{"formula": "CaInVF6", "sg": "P312, #149", "case": "[0001] axis strained by +2%, remaining dimensions unchanged", "xc": "r2SCAN meta-GGA", "net magnetic moment μ [μB per atom]": 0.2}
{"formula": "Ti4C2SnPb", "sg": "P2/m, #10", "xc": "HSE06 hybrid DFT", "ΔEf [eV/atom]": -0.7}
{"formula": "TiNi3Al5", "sg": "Imm2, #44", "xc": "SevenNet-l3i5 (machine-learned potential)", "wavenumber of the lowest-lying optical phonon at the Brillouin zone centre (negative if imaginary) [cm⁻¹]": 106.4}
{"formula": "HfSSe", "sg": "P6_3mc, #186", "xc": "SevenNet-l3i5 (machine-learned potential)", "remark": "doubtful: it includes the strain energy of another functional's geometry", "ΔEf [eV/atom]": -1.3}
{"formula": "CrPd3Au", "sg": "C2/c, #15", "case": "opposite spins on successive (001) layers", "xc": "r2SCAN meta-GGA", "remark": "doubtful: it includes the strain energy of another functional's geometry", "ΔE vs. ferromagnetic start [meV per Cr atom]": -112.9}
{"formula": "AuAlO2", "sg": "I-42d, #122", "xc": "N12", "near-Fermi-level density of states (DOS, window half-width ≈ 0.2 eV) [states/eV per atom]": 0.403}
{"formula": "Ti7C2N5", "sg": "C2/m, #12", "case": "at p = 8 GPa", "xc": "MACE-MPA-0 (machine-learned potential)", "mean atomic volume [Å³/atom]": 9}
{"formula": "ordered Ba0.5Sr0.5Co2O4", "sg": "P-3, #147", "case": "uniaxial strain ε = +3% along [0001]", "xc": "MACE-MPA-0 (machine-learned potential)", "mean atomic volume [Å³/atom]": 15}
{"formula": "orthorhombic CHN", "xc": "r²SCAN+D3(BJ)", "remark": "doubtful: two programs disagree under rVV10", "mean atomic volume [Å³/atom]": 13}
{"formula": "BeCdHgSe3", "sg": "P3m1, #156", "case": "-0.5% biaxial strain parallel to (0001)", "xc": "r2SCAN meta-GGA", "effective mass of electrons [m₀]": 0.09}
{"formula": "NiAlSn", "sg": "I4mm", "xc": "HSE06 hybrid DFT", "near-Fermi-level density of states (DOS, window half-width ≈ 0.2 eV) [states/eV per atom]": 0.413, "mean magnitude of the group velocity on the Fermi surface [10⁵ m/s]": 9.552}
{"formula": "Pt3TeSSe4", "sg": "P3m1, #156", "xc": "DFT-LDA", "remark": "doubtful: it relaxed to a cell whose proportions differ from the given one's by over 8%", "mean atomic volume [Å³/atom]": 19}